With r2SCAN+U, we obtain for NiH4As2O8 (space group #13) a maximum magnetic moment on an individual atom of 1.74 μ_B, a μ_0M_s of 0.00 T and an energy by which FM order is favored over the best competing order of -3 meV per magnetic atom. Calculations on YScAl (space group #194) with r2SCAN (remark: the magnetic order is undecided) yield a maximum magnetic moment on an individual atom of 0.19 μ_B, a μ_0M_s of 0.10 T, an absolute spin polarisation at the Fermi level of 39 % and an energy by which FM order is favored over the best competing order of 1 meV per magnetic atom. With r2SCAN, we obtain for Ba2LaFe3O8 (space group #123) a maximum magnetic moment on an individual atom of 3.73 μ_B, a μ_0M_s of 0.00 T and an energy by which FM order is favored over the best competing order of -302 meV per magnetic atom. With r2SCAN+U, we obtain for GeMoO4 (space group Cmmm) a maximum magnetic moment on an individual atom of 1.06 μ_B, a μ_0M_s of 0.00 T and an energy by which FM order is favored over the best competing order of -159.4 meV per magnetic atom. With r2SCAN, we obtain for Sc4Hf8Ta4C15 (space group #13) (remark: the magnetic order is undecided) a maximum magnetic moment on an individual atom of 0.05 μ_B, a μ_0M_s of 0.02 T and an absolute spin polarisation at the Fermi level of 10 %. With r2SCAN, we obtain for V9W3Fe4Sb2 (space group #44) (remark: the magnetic order is undecided) a maximum magnetic moment on an individual atom of 2.60 μ_B, a μ_0M_s of 0.00 T and an absolute spin polarisation at the Fermi level of 0.00 %. With r2SCAN, we obtain for MnAl2Ge (space group #129) a maximum magnetic moment on an individual atom of 3.11 μ_B, a μ_0M_s of 0.00 T, an absolute spin polarisation at the Fermi level of 0.00 % and an energy by which FM order is favored over the best competing order of -8 meV per magnetic atom. With r2SCAN+U, we obtain for Mo5O12 (space group R-3c) a maximum magnetic moment on an individual atom of 1.63 μ_B, a μ_0M_s of 0.00 T and an energy by which FM order is favored over the best competing order of -29 meV per magnetic atom.